First-principles data

Within PBE, KB$_2$F$_7$ (P2$_1$2$_1$2, orthorhombic) is found to have a computed energy band gap of 7.65 eV. Within HSE06, LuCs$_3$F$_6$ (P2$_1$/c, monoclinic) is found to have a computed minimum direct band gap of 8.06 eV.